DFT results

We ran HSE06 on a (010)-oriented ordered Zr$_{0.5}$Ti$_{1.5}$N surface (Amm2, no. 38) (10.4 Å film) and found that its calculated bandgap is 0.00 eV.
We ran rVV10 on SnH$_{2}$F$_{2}$ (P2$_{1}$, no. 4) and found that its calculated min. direct gap is 3.942 eV.
We ran vdW-DF-cx on MgTe (Fm$\bar{3}$m, no. 225) (remark: doubtful) and found that its directional harmonic mean hole mass ⟨1/m$_{h}$*⟩⁻¹ is 0.440 mₑ.
When a (11$\bar{2}$0)-oriented LaFe$_{2}$Si surface (R3m, no. 160) (5.9 Å film) is calculated with HSE12s, the calculated bandgap is 0.00 eV.
When Sc$_{2}$GaAlN$_{4}$ (C2/m, no. 12) is calculated with vdW-DF3-opt2, the calculated largest spacing between adjacent energy levels near the Fermi level is 1.129 eV and the calculated energy of the lowest unoccupied state relative to the highest occupied state is 1.129 eV.
We ran r2SCAN on Na4InRh3Se8 (R-3m) and found that its volume per atom is 21.3 Å³/atom.
When Si substituting for As in Sr2Cr3As2O2 (C2) (1 in 8) is calculated with PBEsol, the lattice constant a is 5.584 angstrom, the cell parameter along the b axis is 5.584 angstrom, the lattice constant c is 9.603 angstrom, the average distance from the impurity site to the 4 nearest atoms is 2.433 angstrom and the change in average atomic volume is -0.565 %.
We ran r2SCAN on In$_{2}$Sn$_{3}$S$_{7}$ (P2$_{1}$/m, no. 11) and found that its lattice constant a is 11.53 angstrom, its cell parameter along the b axis is 3.793 angstrom and its lattice constant c is 13.23 angstrom.
When ordered Hf$_{0.5}$Zr$_{0.5}$Cu$_{3}$ (R$\bar{3}$, no. 148) is calculated with r2SCAN+D3(BJ)-ATM (remark: doubtful: it includes the strain energy of another functional's geometry), the formation energy per atom is -0.10 eV/atom.
We ran HISS+SOC on a (010)-oriented La$_{5}$FeAg$_{2}$ surface (Pbam, no. 55) (12.2 Å film) (remark: doubtful: it includes the strain energy of another functional's geometry) and found that its γ$_{surf}$ is 0.60 J m⁻².
When Ti$_{2}$Ru$_{4}$SnGe (P4/mmm, no. 123) is calculated with PBEsol, the enthalpy of mixing ΔH$_{mix}$ from the Fm$\bar{3}$m end members TiRu$_{2}$Ge and TiRu$_{2}$Sn is 14.10 meV per atom.
When a (010)-oriented Ca$_{2}$NiC$_{2}$ surface (P$\bar{3}$m1, no. 164) (4.4 Å film) is calculated with vdW-DF-C09, the work function Φ is 1.44 eV.